ordered Cd₀.₆Hg₀.₄Te (R3m) by r²SCAN → volume 35.4 Å³/atom